[r²SCAN] SrCo2As2 (space group I4/mmm, No. 139): shear modulus = 42 GPa, Young modulus = 105 GPa
[r²SCAN+rVV10] MgHg2Te3 (space group Cc), interstitial Ni: interstitial nickel binding energy = -1.61 eV, volume occupied by a single inserted Ni atom = 3.2 Å³, change in the cell's net magnetic moment due to a single nickel interstitial = 0.00 Bohr magnetons